Within ωB97M-V//r2SCAN+rVV10, W(CO)6/a-HfO2 with 6.7 surface OH groups per nm² (adsorbed as the whole molecule, 0.84 per square nanometre) (remark: not checked against measurements; one small patch, and a learned potential made the glass) is found to have an adsorption energy (negative if bound) of -0.82 eV. the abstraction reaction Zn(CH3)2 + CH3 → Zn(CH2)(CH3) + CH4 in the gas phase was studied in ωB97X-D3(BJ), where its reaction entropy at 298 K and 1 bar equals -1.5 J/(mol K) and its zero-point contribution to the reaction enthalpy equals 5.3 kJ/mol. HfF4 adsorbed on amorphous SiO2 with 4.1 OH per nm² (coverage 0.69 per nm², intact) was studied in r2SCAN+rVV10 (remark: one small patch, and a learned potential made the glass; the surface is metastable, as it has a lower form), where its shortest bond from adsorbate Hf to surface O equals 2.29 Å, its shortest hydrogen bond (O-H···F, from the surface's H to the acceptor) equals 1.82 Å and its largest change in Hf-F bond length on adsorption equals 0.111 Å. Mo_1 on Rh(111) was studied in DFT-PBEsol, where its distance to the nearest Rh atom (at the easiest hop's saddle) equals 2.22 Å, its height above the clean surface's outermost atom (at the easiest hop's saddle) equals 1.66 Å, its Bader charge (at the easiest hop's saddle) equals 0.69 e and its magnitude of its Hirshfeld spin moment (at the easiest hop's saddle) equals 0.00 μB. Within r2SCAN ΔSCF, a Ga atom (with a share of the trapped electrons; neighbours O at 1.90, 1.91 and 1.95 Å; nearest metal In at 2.95 Å; 1.38 Å from the defect) at an O vacancy (charge 0; the missing O was bonded to 3 In and 1 Ga; nearest metals Ga at 1.4 Å, In at 1.9 Å, In at 2.2 Å, In at 2.6 Å and Ga at 3.4 Å) in amorphous InGaZnO4 (remark: not checked against measurements; a learned potential made the glass) is found to have a core-level Ga 2p binding-energy shift (relative to its element's mean in the defect-free film) of -0.10 eV. Within PBEsol ΔSCF on r2SCAN+rVV10 geometries, a surface Ge atom (bonded to 3 Ge, and to Mo of the adsorbate; level with the adsorbate-free surface's top heavy atom) beside the adsorbed product of the step Ge-H* + MoO2Cl2 → Ge-MoO2Cl* + HCl on Ge(100)-(2×1), with one H on each dimer atom (coverage 0.78 per nm²) (remark: its lab check passed, but had no case like this; a 3p hole stands in for the 3d one; the product may have lower forms) is found to have a core-level Ge 3d5/2 binding energy (from the vacuum level of the adsorbate-free surface, calibrated to one measured line) of 33.66 eV and a core-level Ge 3d5/2 binding-energy shift (relative to the substrate's own line) of -0.04 eV. the gas-phase dissociative ionization e⁻ + ZnEt → Zn + C2H5⁺ + 2 e⁻ was studied in PBE0-D3(BJ)//ωB97X-D3(BJ) (remark: not checked against measurements), where its thermochemical threshold energy at 0 K equals 8.63 eV. Within DFT-r2SCAN, LaPt4In [F-43m] is found to have a lattice constant a of 7.698 Å. Within DFT-PBEsol, RP Sr5Ti4O13 ((001)-oriented film under +0.5% biaxial strain, space group Cc) (remark: not checked against measurements) is found to have a lowest zone-center optical phonon (44-atom cell, no LO-TO splitting) of 28 cm-1 and a highest zone-center optical phonon (44-atom cell, no LO-TO splitting) of 813 cm-1. Within rev-vdW-DF2//r2SCAN+rVV10, the etch step CHF3(g) → CHF2 (on 1 Ir) + F (on 1 Ir) (CHF3 breaking its C-F bond) on uncovered Ir(111) surface (simulation cell with a 1.02 nm² cross-section parallel to the surface) (remark: not checked against measurements) is found to have an adsorption energy before reaction (negative if bound) of -0.16 eV and a reaction energy (from the separated reactants to the product) of 0.04 eV. Within ωB97M-V//ωB97X-D3(BJ), gaseous GeCl2(NEtMe) (name: dichloro(ethylmethylamido)germanium) (remark: spin-contaminated) is found to have a Cl 3p share of the orbital emptied by vertical ionization of 30 %, a Ge 4p share of the orbital emptied by vertical ionization of 28 %, a Ge 4s share of the orbital emptied by vertical ionization of 27 %, a N 2p share of the orbital emptied by vertical ionization of 9 % and a root-mean-square radius of the orbital emptied by vertical ionization of 1.9 Å. Within r2SCAN+rVV10, the ligand transfer F* + SnCl4 → Cl* + SnFCl3, which hands Cl to a top Al atom (originally bonded to 2 O and 2 F) on a-Al2O3 surface, F surface density 7.2 nm⁻² (simulation cell with a 1.11 nm² cross-section parallel to the surface) (remark: one patch of a glass that a learned potential made; the surface is metastable, as it has a lower form) is found to have a Cl-Al distance at the transition state (a bond that the reaction forms) of 2.24 Å, a Sn-F distance at the transition state (a bond that the reaction forms) of 2.20 Å, a Sn-Cl distance at the transition state (a bond that the reaction breaks) of 2.71 Å, a F-Al distance at the transition state (a bond that the reaction breaks) of 1.74 Å and a lower bound on the transition state's imaginary frequency of 53 cm-1. C on N's site in wurtzite AlN [P63mc] (charge +1, spin 1, about C1 symmetry, nucleus: Al with 3 N at 1.84 to 1.87 Å and 1 C at 2.04 Å, 2.04 Å from the atom with the most spin) was studied in r2SCAN on HSE06 geometries, where its quadrupole coupling eQVzz/h of ²⁷Al equals 9.10 MHz and its net spin on the atom (in its Voronoi cell) equals 0.046 electrons. Within DFT-r2SCAN, an In atom (neighbours O at 2.11, 2.18, 2.18, 2.27 and 2.38 Å; H at 1.76 Å; nearest metal Zn at 2.98 Å; 1.76 Å from the defect) at interstitial H (charge -1; as H on metal; nearest metals In at 1.8 Å, Ga at 2.0 Å, Ga at 2.6 Å, Zn at 2.8 Å and In at 3.4 Å) in amorphous InGaZnO_x (In/Ga/Zn molar ratio 5/1/3) (remark: not checked against measurements; a learned potential made the glass; usually not the lowest form at this charge; without the cell's charged background, about 0.2 eV higher per unit of positive charge; with the core hole its sign may differ) is found to have an initial-state In 1s binding-energy shift (relative to its element's mean in the defect-free film) of -0.15 eV and an initial-state In 1s binding-energy shift (relative to the same atom without the defect) of -0.08 eV. Within CCSD(T)//PBE0-D3(BJ), the gas-phase reaction PdCl2(PMe3)2 → PdCl(PMe3)2 + Cl (remark: not checked against measurements) is found to have a bond dissociation enthalpy at 298 K of 360.9 kJ/mol. Within HSE06 (partly with r2SCAN force constants) + T-matrix and Boltzmann transport, Mg on the In site (Mg_In) in c-In2O3 (In site with C2 symmetry, charge state +1, free-carrier scattering neglected, defect concentration 1 × 10²⁰ cm⁻³) (remark: the same calculation in r2SCAN missed its lab check on dopants that give free carriers; the defect's scattering is probably a little low) is found to have a reduction of the lattice thermal conductivity at 300 K of 13 % and an added thermal resistivity at 300 K of 11 m K/kW. the bcc Mo Σ3[1-10](11-1)/(-1-15) ATGB was studied in DFT-r2SCAN (remark: not checked against measurements), where its work of separation equals 5.52 J/m². Within PBE0-D3(BJ)//ωB97X-D3(BJ), gaseous HfFCl3 (name: trichlorofluorohafnium) (remark: not checked against measurements) is found to have a vertical ionization energy of 11.61 eV, an adiabatic ionization energy of 11.32 eV, a vertical electron affinity of 0.29 eV, an adiabatic electron affinity of 0.98 eV and an anion vertical detachment energy of 2.36 eV. Si/Ti co-substituted Pca2₁ HfO2 (Si on 3.12% of cation sites, Ti on 3.12% of cation sites) (fully relaxed (zero stress), one Hf30SiTiO64 SQS realization, single ferroelectric domain, Voigt axes 1 ∥ long lattice vector and 3 ∥ P counted from fluorite) was studied in r2SCAN+rVV10 (remark: not checked against measurements), where its elastic constant C11 equals 316 GPa, its elastic constant C22 equals 385 GPa, its elastic constant C33 equals 392 GPa, its elastic constant C23 equals 124 GPa, its elastic constant C13 equals 87 GPa and its elastic constant C12 equals 112 GPa. lanthanum replacing hafnium paired with a vacancy of oxygen at the 180-degree domain wall on (100) in polar orthorhombic (Pca21) HfO2 (wall without tetragonal-mode reversal or polar-layer shift, moving with O kept inside its metal tetrahedron, one q = +1 complex per 51 Å² of wall, located at (0, 0, 0) and (0.25, -0.25, -0.25) in the non-polar parent cell, 3-fold O site) was studied in PBEsol on r2SCAN+rVV10 geometries (remark: not checked against measurements; depends on the cell's width), where its barrier for the same area of wall without the defect equals 0.321 eV. Within scalar-relativistic CCSD(T), an isolated pair of neutral Mo and Pb atoms (lowest electronic state found, relative to the separate atoms) (remark: not checked against measurements; lacks spin-orbit coupling, which matters here) is found to have an interaction energy (1.8 Å apart) of 10.43 eV, an interaction energy (2 Å apart) of 3.372 eV, an interaction energy (2.2 Å apart) of 0.421 eV, an interaction energy (2.4 Å apart) of -0.709 eV and an interaction energy (2.6 Å apart) of -1.249 eV. Within r2SCAN-D4/SMD//B3LYP-D4 with 12 explicit outer waters, the aqueous half-reaction [RuF4(H2O)2] + e⁻ ⇌ [RuF4(H2O)2]⁻ (remark: the method's mean absolute error on like measurements is 0.30 V) is found to have a standard reduction potential vs SHE of 0.36 V. Substitutional In on the Si site at the 90° Shockley partial dislocation in Si [Fd-3m] (Burgers vector 1/6⟨112⟩, line along ⟨110⟩, glide plane (111), core structure: glide set, with the double-period reconstruction, one defect per 15.4 Å of line) was studied in dielectric-dependent r2SCAN hybrid on r2SCAN geometries (remark: the same calculation in r2SCAN missed its lab check), where its binding energy to the dislocation (positive if they attract, charge -1) equals 0.76 eV. The coherent twin boundary on (111) in ZnSe [F-43m] (a rotation twin, under 3% tensile strain along the plane's normal, counting the work against that constant stress) was studied in DFT-r2SCAN (remark: not checked against measurements), where its fault energy equals 6.0 mJ/m².